DFT results

r2SCAN meta-GGA gives an H on metal at an O vacancy holding one H (charge +1) in amorphous indium-gallium oxide (1:2 In:Ga) (remark: such values missed their lab check, which had only other elements; a learned potential made the glass; some sites aren't minima in HSE06; some sites include a lasting rearrangement of the glass) a size of the quadrupole coupling C_Q of ²H (mean over 24 sites) of 0.069 MHz, a size of the quadrupole coupling C_Q of ²H (lowest of 24 sites) of 0.040 MHz, a size of the quadrupole coupling C_Q of ²H (highest of 24 sites) of 0.097 MHz, a scatter (1σ) of the size of the quadrupole coupling C_Q of ²H (over 24 sites) of 0.016 MHz, a size of the quadrupole coupling C_Q of ²H (mean over the 5 sites where it's bonded to 1 Ga) of 0.077 MHz and a size of the quadrupole coupling C_Q of ²H (mean over the 6 sites where it's bonded to 2 Ga) of 0.070 MHz. HSE06 on r²SCAN geometries predicts that a hydroxyl's H at an O vacancy holding two H (charge +2) in amorphous indium-zinc oxide (1:2 In:Zn) (remark: such values missed their lab check, which had only other elements; a learned potential made the glass) has a size of the quadrupole coupling C_Q of ²H (mean over 7 sites) of 0.242 MHz, a size of the quadrupole coupling C_Q of ²H (lowest of 7 sites) of 0.187 MHz, a size of the quadrupole coupling C_Q of ²H (highest of 7 sites) of 0.298 MHz and a scatter (1σ) of the size of the quadrupole coupling C_Q of ²H (over 7 sites) of 0.044 MHz. HSE06 on r²SCAN geometries predicts that an H on metal at interstitial H (charge -1) in amorphous InGaZnO_x (In/Ga/Zn molar ratio 1/4/1) (remark: such values missed their lab check, which had only other elements; a learned potential made the glass; some sites include a lasting rearrangement of the glass; most sites probably have a lower form) has a size of the quadrupole coupling C_Q of ²H (mean over 32 sites) of 0.069 MHz, a size of the quadrupole coupling C_Q of ²H (lowest of 32 sites) of 0.032 MHz, a size of the quadrupole coupling C_Q of ²H (highest of 32 sites) of 0.119 MHz, a scatter (1σ) of the size of the quadrupole coupling C_Q of ²H (over 32 sites) of 0.022 MHz, a size of the quadrupole coupling C_Q of ²H (mean over the 6 sites where it's bonded to 1 Ga) of 0.076 MHz and a size of the quadrupole coupling C_Q of ²H (mean over the 7 sites where it's bonded to 2 Ga) of 0.092 MHz. LAK on r²SCAN geometries gives an H on metal at an O vacancy holding two H (charge +2) in amorphous InGaZnO_x (In/Ga/Zn molar ratio 3/1/1) (remark: such values missed their lab check, which had only other elements; a learned potential made the glass; some sites include a lasting rearrangement of the glass) a size of the quadrupole coupling C_Q of ²H (mean over 8 sites) of 0.055 MHz, a size of the quadrupole coupling C_Q of ²H (lowest of 8 sites) of 0.031 MHz, a size of the quadrupole coupling C_Q of ²H (highest of 8 sites) of 0.075 MHz and a scatter (1σ) of the size of the quadrupole coupling C_Q of ²H (over 8 sites) of 0.016 MHz.